First-principles data

According to PET-MAD-S 1.6 (machine-learned potential), Zn2AsI in P3m1 has a formation enthalpy of -0.43 eV/atom.

At the r2SCAN meta-GGA level, K2NaAlF6 in Fm-3m shows a formation enthalpy of -3.47 eV/atom.

According to PET-MAD-S 1.6 (machine-learned potential), an atomically thin sheet of Ge4TeSe3 (remark: doubtful: it relaxed to a cell whose proportions differ from the given one's by over 8%) has a formation enthalpy of -0.08 eV/atom.

At the r2SCAN+D3(BJ) level, Li2ClF in P4/mmm (remark: doubtful: it includes the strain energy of another functional's geometry) shows a formation enthalpy of -2.48 eV/atom.

According to DFT (PBE), TiNiGe in Pnma (remark: doubtful: it includes the strain energy of another functional's geometry) has a formation enthalpy of -0.63 eV/atom.

At the DFT (PBEsol) level, Na2MgCl4 in Pbam shows a formation enthalpy of -1.87 eV/atom.

At the DFT (PBE) level, Ir2PtPd2Ni3Si4 in Pm shows a formation enthalpy of -0.55 eV/atom.

At the MACE-MPA-0 (machine-learned potential) level, HfZrGeTiO8 in P2 shows a formation enthalpy of -3.01 eV/atom.

According to r2SCAN+rVV10, GeBi2Sb2Te7 in P3m1 (remark: doubtful: it includes the strain energy of another functional's geometry) has a formation enthalpy of -0.17 eV/atom.

According to DFT (PBE), K2NaCl3 in P-3m1 has a formation enthalpy of -1.93 eV/atom.

According to PBE+D3(BJ), diantimony triselenide in Pnma has a formation enthalpy of -0.26 eV/atom. When it is measured, the formation enthalpy is -128.7 kJ/mol (298.15 K).

According to DFT (PBEsol), α-CTa2 in P-3m1 has a formation enthalpy of -0.66 eV/atom. Experimentally, it has a formation enthalpy of -197.5 kJ/mol (298 K).